Relaxed structures from a DFT study of Ti on Hf's site next to Y on Hf's site in HfO2 (Pca21)

They can include metastable forms, forms that only their symmetry keeps from distorting, and reference structures, such as a clean host or a free molecule. Many lattices were held, and may come from another functional. Learned potentials proposed many of the starting structures, and made any amorphous part.

A supercell with the defect (46 Hf, 96 O, 1 Ti and 1 Y atoms, net moment 1 μB), relaxed in HSE06:
144
Lattice="-5.2461 -10.0602 5.0588 -5.2461 5.0301 -10.1176 5.2461 -5.0301 -10.1176" pbc="T T T"
Hf -0.169 -1.159 -17.697
O -1.403 -4.836 -16.457
O -1.416 0.183 -16.426
O -0.719 -2.179 -15.889
Hf -2.45 -6.18 -15.179
Hf 0.179 -3.849 -15.183
Hf -2.44 -1.189 -15.149
O -3.827 -5.181 -13.919
O -1.205 -4.77 -13.923
O -3.833 -0.18 -13.909
O -1.218 0.186 -13.899
O -4.866 -7.656 -13.392
O -1.912 -7.068 -13.415
O -4.53 -2.841 -13.361
O 0.715 -2.849 -13.363
O -1.919 -2.153 -13.343
Hf -0.19 -6.185 -12.661
Hf -2.791 -3.857 -12.654
Y -2.763 -8.852 -12.598
Ti -5.433 -6.074 -12.558
Hf 2.443 -3.848 -12.646
Hf -0.167 -1.167 -12.638
Hf -2.79 1.173 -12.633
O -4.084 -5.236 -11.432
O 1.21 -5.206 -11.378
O -1.416 -4.843 -11.383
O 3.833 -4.845 -11.382
O -4.022 -0.19 -11.378
O -1.403 0.186 -11.373
O -4.079 -10.274 -11.326
O -1.339 -9.936 -11.33
O -0.734 -7.228 -10.866
O -5.937 -7.147 -10.874
O -3.322 -2.884 -10.822
O 1.923 -2.852 -10.829
O -5.949 -2.167 -10.833
O -0.697 -2.173 -10.829
O -3.333 2.183 -10.835
O -3.369 -7.868 -10.665
Hf -2.458 -11.233 -10.105
Hf -5.086 -8.859 -10.091
Hf 0.171 -8.905 -10.121
Hf -2.442 -6.203 -10.092
Hf 2.786 -6.217 -10.115
Hf -5.076 -3.851 -10.109
Hf 0.179 -3.856 -10.112
Hf -2.44 -1.184 -10.109
Hf -5.065 1.179 -10.107
O -3.844 -5.215 -8.869
O -6.468 -4.835 -8.856
O -3.824 -0.186 -8.854
O -6.459 0.187 -8.861
O -1.192 0.177 -8.852
O -3.842 -10.243 -8.828
O -1.224 -9.857 -8.828
O 1.384 -5.245 -8.848
O -1.204 -4.833 -8.844
O 3.98 -4.817 -8.848
O -1.921 -12.226 -8.311
O 0.698 -7.894 -8.307
O -7.158 -7.212 -8.334
O -1.924 -7.178 -8.28
O 3.323 -7.193 -8.306
O -4.533 -2.855 -8.309
O 0.783 -2.838 -8.312
O -7.17 -2.165 -8.301
O -1.891 -2.184 -8.305
O -4.546 2.169 -8.294
O -4.571 -7.904 -8.234
Hf -0.179 -11.228 -7.59
Hf -2.809 -8.875 -7.584
Hf 2.444 -8.883 -7.585
Hf -5.438 -6.2 -7.571
Hf -0.183 -6.221 -7.571
Hf -8.052 -3.853 -7.577
Hf -2.798 -3.86 -7.583
Hf 2.424 -3.945 -7.555
Hf -5.423 -1.173 -7.583
Hf -0.163 -1.174 -7.576
Hf -2.794 1.172 -7.575
O -4.019 -10.252 -6.308
O 1.203 -10.241 -6.334
O -1.412 -9.851 -6.301
O -9.293 -5.203 -6.345
O -4.036 -5.218 -6.331
O 1.216 -5.223 -6.319
O -6.675 -4.845 -6.328
O -1.406 -4.838 -6.32
O -4.029 -0.194 -6.326
O -1.404 0.172 -6.327
O -0.747 -12.238 -5.824
O -3.326 -7.891 -5.758
O 1.916 -7.893 -5.773
O -5.971 -7.205 -5.774
O -0.697 -7.199 -5.763
O -3.321 -2.862 -5.779
O 1.925 -2.865 -5.783
O -5.956 -2.18 -5.796
O -0.696 -2.172 -5.774
O -3.321 2.163 -5.775
O -8.606 -2.86 -5.726
Hf 0.119 -13.93 -5.095
Hf -2.44 -11.21 -5.094
Hf -5.072 -8.873 -5.055
Hf -2.44 -6.203 -5.052
Hf -5.073 -3.859 -5.053
Hf -2.451 -1.175 -5.054
Hf 0.186 -8.897 -5.032
Hf -7.715 -6.184 -5.028
Hf 0.175 -3.854 -5.042
O -3.788 -10.267 -3.783
O -9.19 -5.201 -3.831
O -3.812 -5.218 -3.794
O -6.404 -4.907 -3.83
O -1.205 -4.846 -3.793
O -3.838 -0.187 -3.795
O -1.215 0.186 -3.792
O -1.165 -9.933 -3.745
O -1.903 -7.215 -3.253
O -1.917 -2.173 -3.25
O -1.831 -12.255 -3.2
O -4.541 -7.907 -3.243
O -7.182 -7.196 -3.236
O -4.551 -2.861 -3.248
O 0.709 -2.86 -3.243
Hf -2.794 -8.879 -2.517
Hf -5.413 -6.214 -2.513
Hf -0.166 -6.195 -2.521
Hf -2.798 -3.86 -2.527
Hf -0.173 -1.178 -2.53
O -4.023 -10.252 -1.265
O -1.399 -9.868 -1.276
O -4.004 -5.232 -1.27
O -1.398 -4.835 -1.268
O -3.318 -7.897 -0.714
O -5.953 -7.24 -0.716
O -3.339 -2.863 -0.721
O -0.712 -2.167 -0.714
Hf -2.44 -11.237 -0.003
Hf -5.069 -8.895 0.01
Hf -2.444 -6.198 0.003
O -3.832 -10.25 1.264
O -3.84 -5.219 1.256
O -4.542 -7.887 1.818
